Compound  Space group  Case  Method  Remark  Result
Ag2HgGeS3Te  Cm  Cl substituting for Te, 1 in 4  GGA-PBEsol  doubtful: it includes the strain energy of another functional's geometry  substitution energy -0.2 eV
La2PtCu3Al4  P-4m2  Si substituting for Al (site 2 of 3), 1 in 16  r2SCAN meta-GGA  -  lattice parameter a 4.285 Å; unit cell dimension c 10.24 Å; average distance from the dopant site to its 4 nearest neighbors 2.450 Å; per-atom volume change ΔV/V_0 -0.625 %
NbW4Mo  P3m1  (11-20) surface, 4.5 Å film  r2SCAN+SOC  doubtful: it includes the strain energy of another functional's geometry  surface energy γ 3.2 J/m2
Rh3V2(010) surface  Immm  film thickness 7.1 Å  optB88-vdW  doubtful: it includes the strain energy of another functional's geometry  surface energy γ 2.9 J/m2
Li2HgHF6  C2/m  -  GGA-PBEsol  without LO-TO splitting  ω_max(Γ) 1614 1/cm
In2Hf6S  Fm-3m  Zn replacing In, 1 out of 8  PET-OMAD-S+D3(BJ) (machine-learned potential)  -  substitution energy 1.0 eV
NiRuSc2(110) surface  Fm-3m  film thickness 6.7 Å  r2SCAN+rVV10  -  E_vac − E_F 4.1 eV
GaCuPt2  P4/mmm  -  r2SCAN meta-GGA  -  electronic density of states near the Fermi level (within about 0.4 eV) 0.216 states/eV per atom
Rh4ZrY3  P4/mmm  neutral Rh vacancy (8-fold site), 32-atom simulation cell  r2SCAN meta-GGA  -  electronic density of states near the Fermi level (within about 0.4 eV) 0.569 states/eV per atom
Nb2PtS4Se2  C2/m  neutral S vacancy (next to 3 Nb), 27-atom supercell, elemental reference states  PET-OMAD-S (machine-learned potential)  doubtful: it includes the strain energy of another functional's geometry  energy of formation 1.8 eV
Ta8CdRh23  P4/mmm  -  HSE06 hybrid DFT  -  electronic density of states near the Fermi level (within about 0.4 eV) 0.404 states/eV per atom
bunsenite (NiO)  -  C replacing O, 1 out of 16  r2SCAN meta-GGA  not the ground state  calculated energy gap between occupied and unoccupied states 0.000 eV
InSbS2Se  P2_1/m  -  TM  -  calculated E_g^dir 1.573 eV
Fe4Pt5Ni4  I4/m  -  PET-OMat-S (machine-learned potential)  without LO-TO splitting  ω_max(Γ) 264 1/cm
Ag2Au4Pd5(100) surface  P-1  film thickness 14.3 Å  HSE06 hybrid DFT  -  calculated band gap 0.0 eV
MgPtPdAl  F-43m  (110) surface, 8.7 Å film  mBEEF  -  E_vac − E_F 4.6 eV
Sn4Rh3  R-3m  Cu replacing Rh (next to 2 Rh and 6 Sn), 1 out of 12  r2SCAN meta-GGA  -  electronic density of states near the Fermi level (within about 0.4 eV) 0.396 states/eV per atom
TiZrHf2N4  P3m1  C replacing N (next to 6 Hf), 1 out of 16  GGA-PBEsol  -  substitution energy 2.1 eV
ordered Mg0.2Zn0.8Te  I-4m2  Cd replacing Zn (site 1 of 2), 1 out of 12  GGA-PBEsol  -  substitution energy 0.1 eV
K3TeH  Pm-3m  Bi replacing Te, 1 out of 8  HSE06 hybrid DFT  doubtful: it includes the strain energy of another functional's geometry  substitution energy 2.7 eV
HfMgAs2  -  slab model of the (11-20) surface, thickness: approx. 8 Å, indexing: ordered cell, substitution: P for outermost As  GGA-PBEsol  doubtful: the gap is so narrow that the bands may be crossed or inverted  calculated E_g^dir 0.112 eV
YbBr2(010) surface  Pnnm  film thickness 10.1 Å  SCAN+rVV10  4f levels left out  E_vac − E_CBM 2.7 eV
Sn3Ge3STe5  P1  -  M06-SX  -  calculated largest gap near E_F 0.429 eV; calculated energy gap between occupied and unoccupied states 0.429 eV
ZnSc2Y  P4/mmm  neutral Y antisite on the Zn site, 32-atom supercell, elemental reference states  PET-OMat-S (machine-learned potential)  -  energy of formation 1.7 eV
Fe7Co2Al3  Immm  -  GGA-PBEsol  -  bulk modulus B 196 GPa
HfMgSb(001) surface  P4/nmm  film thickness 7.3 Å  PBEsol+SOC  doubtful  electronic density of states near the Fermi level (within about 0.2 eV) 0.345 states/eV per atom
La2ZnPtO6  R-3  -  GGA-PBEsol  without LO-TO splitting  ω_max(Γ) 650 1/cm
Ca2Al2O5  Ima2  Sc substituting for Ca, 1 in 8  mBEEF  -  net magnetic moment of the simulation cell (spin only) 1 Bohr magnetons; largest atomic spin magnetic moment 0.548 Bohr magnetons
RuCo3Eu2Si4  C222  -  r2SCAN meta-GGA  -  excess enthalpy over a mechanical mixture of I4/mmm EuRu2Si2 and I4/mmm EuCo2Si2 1.482 meV/atom; Poisson's ratio (Voigt–Reuss–Hill average) 0.191; speed of sound (longitudinal, polycrystalline) 5.485 km s⁻¹; v_t (polycrystal) 3.389 km s⁻¹; Debye temperature from elastic constants 443.3 K
ZrCa6Se8  Fm-3m  neutral interstitial Ca, 30-atom supercell, elemental reference states  r2SCAN meta-GGA  -  energy of formation -1.8 eV
Rh2RuZr3  P4/mmm  Mn replacing Ru, 1 out of 4  HSE06 hybrid DFT  -  substitution energy 2.4 eV
AgScTe2(001) surface  P-42_1m  film thickness 18.2 Å  HSE06 hybrid DFT  -  surface energy γ 0.3 J/m2